Computed values

Within r2SCAN, the (0001) facet of rhombohedral Mo2WNb2 (space group R-3m, rhombohedral) (4.6 Å thick film) is found to have an electronic density of states near the Fermi level (within about 0.2 eV) of 1.065 states/eV per atom. The (010) facet of orthorhombic NiPtGe2 (space group Pmn21, orthorhombic) (11.2 Å thick film) was studied in r2SCAN, where its electronic density of states near the Fermi level (within about 0.2 eV) equals 0.362 states/eV per atom. The (11-20) surface of LiNiSSe (space group P3m1) (6.9 Å film) was studied in PBEsol, where its electronic density of states near the Fermi level (within about 0.2 eV) equals 0.516 states/eV per atom. A (111) slab of zirconium (Zr) (thickness ≈ 10 Å, Hf substituted for the outermost Zr) was studied in r2SCAN, where its electronic density of states near the Fermi level (within about 0.2 eV) equals 1.501 states/eV per atom. The (101) facet of tetragonal NiCoSi4 (space group P4/mmm, tetragonal) (9.2 Å thick film) was studied in LDA, where its electronic density of states near the Fermi level (within about 0.2 eV) equals 0.215 states/eV per atom. rhombohedral SbGaSe2Te (space group R3m, rhombohedral) was studied in WC, where its electronic density of states near the Fermi level (within about 0.2 eV) equals 0.166 states/eV per atom. The (010) facet of froodite (PdBi2) (6.5 Å thick film) was studied in r2SCAN, where its electronic density of states near the Fermi level (within about 0.2 eV) equals 0.478 states/eV per atom. The (110) facet of cubic molybdenum (Mo) (space group Im-3m, cubic) (11.1 Å thick film) was studied in PBE, where its electronic density of states near the Fermi level (within about 0.2 eV) equals 0.844 states/eV per atom. Within PBE+D3(BJ), a free-standing 2D crystal of orthorhombic Ta2PdSe5 (space group Cmcm, orthorhombic) (layer number N = 1) is found to have an electronic density of states near the Fermi level (within about 0.2 eV) of 0.209 states/eV per atom. Within rSCAN, TaMoO4 (space group Pm) is found to have an electronic density of states near the Fermi level (within about 0.2 eV) of 0.293 states/eV per atom. Within optB88-vdW, the (11-20) facet of rhombohedral Ga2PSb (space group R-3m, rhombohedral) (5.6 Å thick film) is found to have an electronic density of states near the Fermi level (within about 0.2 eV) of 0.583 states/eV per atom. The (110) facet of cubic aluminum (Al) (space group Fm-3m, cubic) (8.5 Å thick film) was studied in PBE, where its electronic density of states near the Fermi level (within about 0.2 eV) equals 0.537 states/eV per atom. Within r2SCAN, the (11-20) surface of Fe3Ge2 (space group P-6m2) (3.9 Å film) is found to have an electronic density of states near the Fermi level (within about 0.2 eV) of 0.654 states/eV per atom, a DOS spin polarization near EF of -29.00 % and a maximum local spin moment of 2.617 μ_B. Within PBE, the (111) facet of L12 Ag3Au (space group Pm-3m, cubic) (4.8 Å thick film) (remark: doubtful) is found to have an electronic density of states near the Fermi level (within about 0.2 eV) of 0.266 states/eV per atom. Within LDA, the (311) facet of cubic AuGe2 (space group Fm-3m, cubic) (9.3 Å thick film) is found to have an electronic density of states near the Fermi level (within about 0.2 eV) of 0.346 states/eV per atom. The (100) facet of tetragonal NiCoFe (space group I4mm, tetragonal) (3.7 Å thick film) was studied in PBE, where its electronic density of states near the Fermi level (within about 0.2 eV) equals 1.183 states/eV per atom, its DOS spin polarization near EF equals -73.82 % and its maximum local spin moment equals 2.908 μ_B. CrMoCN (space group P3m1) was studied in LDA (remark: doubtful), where its electronic density of states near the Fermi level (within about 0.2 eV) equals 0.502 states/eV per atom and its average Fermi velocity equals 3.970 10⁵ m/s. Within PW91, the (010) facet of orthorhombic BiInBa2 (space group Amm2, orthorhombic) (5.3 Å thick film) is found to have an electronic density of states near the Fermi level (within about 0.2 eV) of 1.542 states/eV per atom. Within LDA, orthorhombic WHfO4 (space group Cmmm, orthorhombic) is found to have an electronic density of states near the Fermi level (within about 0.2 eV) of 0.769 states/eV per atom. The (010) surface of VPtNi (space group Imm2) (5.5 Å film) was studied in PBE, where its electronic density of states near the Fermi level (within about 0.2 eV) equals 1.714 states/eV per atom. Within PBEsol, the (001) facet of monoclinic Pt2GeSi (space group P21/c, monoclinic) (11.0 Å thick film) is found to have an electronic density of states near the Fermi level (within about 0.2 eV) of 0.351 states/eV per atom. A (11-20) slab of BiMg (thickness ≈ 9 Å) was studied in r2SCAN+D3(BJ), where its electronic density of states near the Fermi level (within about 0.2 eV) equals 0.318 states/eV per atom. The (001) surface of FeB-type TiSi (space group Pnma) (9.9 Å film) was studied in PBE, where its electronic density of states near the Fermi level (within about 0.2 eV) equals 0.842 states/eV per atom. The (11-20) facet of trigonal NiPtFe (space group P3m1, trigonal) (4.0 Å thick film) was studied in PBEsol, where its electronic density of states near the Fermi level (within about 0.2 eV) equals 1.130 states/eV per atom, its DOS spin polarization near EF equals -58.87 % and its maximum local spin moment equals 2.972 μ_B. Within PBEsol, a (111) slab of niobium-tin (Nb3Sn) (thickness ≈ 7 Å) is found to have an electronic density of states near the Fermi level (within about 0.2 eV) of 1.301 states/eV per atom. Cr (space group Im-3m) was studied in r2SCAN, where its electronic density of states near the Fermi level (within about 0.2 eV) equals 0.619 states/eV per atom and its average Fermi velocity equals 5.676 10⁵ m/s. Within PBE, the (001) surface of Zn (space group Fm-3m) (5.8 Å film) (remark: doubtful: the k-mesh, or the interpolation on it, may be too coarse) is found to have an electronic density of states near the Fermi level (within about 0.2 eV) of 0.389 states/eV per atom. A (001) slab of nickel germanide (NiGe) (thickness ≈ 9 Å) was studied in PBEsol (remark: doubtful), where its electronic density of states near the Fermi level (within about 0.2 eV) equals 0.487 states/eV per atom. The (110) facet of cubic CoMn (space group Pm-3m, cubic) (6.0 Å thick film) was studied in optB86b-vdW, where its electronic density of states near the Fermi level (within about 0.2 eV) equals 1.226 states/eV per atom, its DOS spin polarization near EF equals 24.16 % and its maximum local spin moment equals 3.145 μ_B. The (010) facet of monoclinic TiGeSi (space group C2/c, monoclinic) (8.4 Å thick film) was studied in PBE, where its electronic density of states near the Fermi level (within about 0.2 eV) equals 0.577 states/eV per atom. The (100) facet of monoclinic Ni4Pt (space group C2/m, monoclinic) (3.6 Å thick film) was studied in PBEsol, where its electronic density of states near the Fermi level (within about 0.2 eV) equals 2.034 states/eV per atom, its DOS spin polarization near EF equals -67.05 % and its maximum local spin moment equals 0.799 μ_B. Within PBEsol+D3(BJ), a sheet of MgNSe3 (space group R-3) (2 layers) is found to have an electronic density of states near the Fermi level (within about 0.2 eV) of 0.191 states/eV per atom.